{"formula": "Zn2ZrO4", "sg": "Pbam", "xc": "PET-MAD-S 1.6 (machine-learned potential)", "lowest optical phonon at the zone centre (negative if imaginary) [cm⁻¹]": 54.77, "mean lattice thermal conductivity at 300 K [W/(m K)]": 7.675, "mean lattice thermal conductivity at 300 K with a single isotope of each element [W/(m K)]": 7.809}
{"formula": "Hf3TiRh2", "sg": "P4mm", "xc": "DFT-HSE06", "lowest optical phonon at the zone centre (negative if imaginary) [cm⁻¹]": 64.61}
{"formula": "CsRbPdF4", "sg": "Pmmm", "xc": "DFT-PBEsol", "lowest optical phonon at the zone centre (negative if imaginary) [cm⁻¹]": 60.69}
{"formula": "AlB2-type NbB2", "sg": "P6/mmm", "case": "shear strain of +3.6% between the [11-20] and [0001] directions", "xc": "DFT-r2SCAN", "lowest optical phonon at the zone centre (negative if imaginary) [cm⁻¹]": 405.3}